{"formula": "Rb3AsO4", "sg": "P63, #173", "measured": "Rb3AsO4 (phase not stated): formation enthalpy -1669 kJ/mol, or -2.1623 eV/atom (single crystal, 298.15 K)", "xc": "DFT (r2SCAN)", "formation energy per atom [eV per atom]": -1.78}
{"formula": "AgZn2AlS4", "sg": "I-42m, #121", "xc": "WC", "remark": "doubtful: it includes the strain energy of another functional's geometry", "formation energy per atom [eV per atom]": -0.79}
{"formula": "Ti2W2C3", "sg": "Imm2, #44", "xc": "vdW-DF2", "remark": "doubtful: it includes the strain energy of another functional's geometry", "formation energy per atom [eV per atom]": -0.42}
{"formula": "Li2BaSiO4", "sg": "I-42m, #121", "xc": "DFT (LDA)", "remark": "doubtful: it includes the strain energy of another functional's geometry", "formation energy per atom [eV per atom]": -2.92}
{"formula": "Ti3NbIr2", "sg": "Cmmm", "xc": "DFT (r2SCAN)", "formation energy per atom [eV per atom]": -0.75}
{"formula": "PbSnSSe", "sg": "R-3m, #166", "xc": "DFT (r2SCAN)", "formation energy per atom [eV per atom]": -0.54}
{"formula": "K2TaSBr5", "sg": "I4mm, #107", "xc": "r2SCAN+rVV10", "formation energy per atom [eV per atom]": -1.65}
{"formula": "CaSb2TiO6", "sg": "R3, #146", "xc": "MACE-MPA-0 (machine-learned potential)", "formation energy per atom [eV per atom]": -2.30}